r2SCAN with spin–orbit coupling predicts that electron transport in AgZn2GaSe4 [Pm] (remark: The undoped crystal's own electrons and holes change the coefficient by 10 μV/K or more up to 10¹⁸ per cm³ at 300 K, up to 10¹⁹ at 600 K and up to 10¹⁹ at 900 K, and the second set's often at heavier doping and lower temperature too. Those values hang on the gap, and on giving electrons and holes the same relaxation time. r2SCAN usually makes a gap too narrow. HSE06 gives these bands a gap of 0.53 eV) has a Seebeck coefficient (1e+18 cm⁻³ doping, 900 K) of -66 uV/K, a Seebeck coefficient (1e+19 cm⁻³ doping, 900 K) of -85 uV/K and a Seebeck coefficient (1e+20 cm⁻³ doping, 900 K) of -84 uV/K.

r2SCAN+U gives Ba2Ti5O9 [Pmm2] an atomic volume of 12 Å^3/atom.

DFT (r2SCAN) predicts that MgZrIrIn [F-43m] has a Mg root mean square displacement (1D RMSD) at 298 K of 0.097 Å, a Zr root mean square displacement (1D RMSD) at 298 K of 0.068 Å, an Ir root mean square displacement (1D RMSD) at 298 K of 0.075 Å and an In root mean square displacement (1D RMSD) at 298 K of 0.077 Å.

DFT (r2SCAN) predicts that Mn2Ge [P6_3/mmc] has a mean force-constant self-term for Mn of 107 N/m and a mean force-constant self-term for Ge of 121 N/m.

DFT (r2SCAN) gives C2H9Ag2N2S3Sb [Pc] (remark: signs depend on the cell's orientation) a second-order non-linear optical coefficient d13 of -5.53 pm/V, a second-order non-linear optical coefficient d31 of 4.89 pm/V, a second-order non-linear optical coefficient d11 of 3.14 pm/V, a second-order non-linear optical coefficient d32 of -0.83 pm/V, a second-order non-linear optical coefficient d33 of 0.80 pm/V and a second-order non-linear optical coefficient d12 of 0.33 pm/V.

hybrid DFT (HSE06) gives the O 1s XPS peak of HfZrO4 [P-4m2] a binding energy below the valence band edge of 526.30 eV.

DFT (r2SCAN) predicts that Ba2MnZn2As2O2 [I4/mmm] (remark: without LO-TO splitting) has an ω_max(Γ) of 393 cm⁻¹.

DFT (r2SCAN) gives SrTaF7 [P2_1/m] a static εr of 8.

r2SCAN+rVV10 gives BaSrMgBi2 [Cmc2_1] a Ba root mean square displacement (1D RMSD) at 0 K of 0.045 Å, a Sr root mean square displacement (1D RMSD) at 0 K of 0.046 Å, a Mg root mean square displacement (1D RMSD) at 0 K of 0.063 Å and a Bi root mean square displacement (1D RMSD) at 0 K of 0.037 Å.

DFT (r2SCAN) gives B2 MgAu [Pm-3m] a phonon energy at which the cumulative resistivity at 77 K reaches 50% of its total of 6.5 meV.

DFT (r2SCAN) predicts that CsCl-type CaPd [Pm-3m] has a mean force-constant self-term for Ca of 71 N/m and a mean force-constant self-term for Pd of 38 N/m.

DFT (r2SCAN) predicts that beta-MnSe has a magnetic moment of 0.0 μB/atom.

r2SCAN with spin–orbit coupling gives free holes in WSiO5 [C2/c] a maximum PF/τ at 300 K of 17 ×10¹⁰ W/(m K² s), a maximum PF/τ at 600 K of 29 ×10¹⁰ W/(m K² s) and a maximum PF/τ at 900 K of 35 ×10¹⁰ W/(m K² s).

r2SCAN+rVV10 gives Cs2Rb2ZnAs2 [R-3m] a specific heat cv at 298 K of 0.262 kJ/(kg K).

DFT (r2SCAN) gives RbCr3S5 [C2/m] (T = 300 K) a median velocity of phonons carrying heat along the best-conducting direction of 2.2 km s⁻¹ and a median relaxation time of heat-carrying phonons along the highest-κ direction of 7.3 ps.

DFT (r2SCAN) gives NH4B3O5 [C2/c] a u_rms(N) along a at 298 K of 0.119 Å, a √⟨u_b²⟩ of N at 298 K of 0.112 Å, a r.m.s. amplitude of thermal vibration of N along the c-axis at T = 298 K of 0.110 Å, a u_rms(H) along a at 298 K of 0.194 Å, a √⟨u_b²⟩ of H at 298 K of 0.181 Å and a r.m.s. amplitude of thermal vibration of H along the c-axis at T = 298 K of 0.175 Å.

DFT (r2SCAN) gives RbBe2P3O10 [C2/c] a mean force-constant self-term for Rb of 27 N/m, a mean force-constant self-term for Be of 255 N/m, a mean force-constant self-term for P of 1072 N/m and a mean force-constant self-term for O of 404 N/m.

r2SCAN+rVV10 predicts that RbCu3Se2 [P-3m1] has a Rb root mean square displacement (1D RMSD) at 298 K of 0.174 Å, a Cu root mean square displacement (1D RMSD) at 298 K of 0.162 Å and a Se root mean square displacement (1D RMSD) at 298 K of 0.157 Å.

DFT (r2SCAN) gives Ga2Se2S [Cc] (remark: signs depend on the cell's orientation) an ionic contribution to the Pockels coefficient r33 of 1.81 pm/V, an ionic contribution to the Pockels coefficient r13 of -1.58 pm/V, an ionic contribution to the Pockels coefficient r51 of -0.48 pm/V, an ionic contribution to the Pockels coefficient r23 of -0.51 pm/V, an ionic contribution to the Pockels coefficient r42 of -0.12 pm/V and an ionic contribution to the Pockels coefficient r11 of 0.78 pm/V.

DFT (r2SCAN) predicts that Fe7Pt [Im-3m] has a highest phonon frequency ω_max of 321 cm⁻¹, a ⟨ωph⟩ of 208 cm⁻¹, a θD (from mean phonon frequency) of 400 K, a max. phononic bandgap width of 0 cm⁻¹, a zero-point energy (ZPE) of 38.8 meV atom⁻¹ and a specific heat cv at 298 K of 0.311 kJ/(kg K).

r2SCAN+rVV10 predicts that Ga2Te3 [I4_1md] has a Ga root mean square displacement (1D RMSD) at 0 K of 0.048 Å and a Te root mean square displacement (1D RMSD) at 0 K of 0.046 Å.

r2SCAN+rVV10 and r2SCAN predicts that WTe2 [R3m] (remark: signs depend on the cell's orientation) has a piezoelectric matrix element e15 (stress-charge form) of 0.04 C/m2, a piezoelectric matrix element e22 (stress-charge form) of -0.43 C/m2, a piezoelectric matrix element e31 (stress-charge form) of 0.00 C/m2 and a piezoelectric matrix element e33 (stress-charge form) of 0.10 C/m2.

DFT (r2SCAN) gives Cu2HfIn [Fm-3m] a phonon energy at which the cumulative resistivity at 77 K reaches 50% of its total of 9.8 meV.

DFT (r2SCAN) predicts that K2NaAlO3 [Cmme] (T = 600 K) has a κL along a in a single 100 nm grain of 2.7 W m-1 K-1, a b-axis lattice thermal conductivity of a single 100 nm grain of 1.4 W m-1 K-1 and a lattice thermal conductivity along the c axis within a single 100 nm grain of 1.4 W m-1 K-1.